Task: estimate the rev-vdW-DF2 result for the reaction Si(CH3)2(OCH(CH2N(CH3)2)(CH3))* → Si(CH3)(OCH(CH2N(CH3)2)(CH3))* + CH3* on Ni(111).
Answer: transition-state Si–C bond length for the bond being broken 2.33 Å, rigid-slab imaginary frequency at the first-order saddle point, given as a positive number 150 cm^-1, transition-state net Bader charge of the adsorbate 0.28 e and change in forward activation energy on including zero-point energy -0.05 eV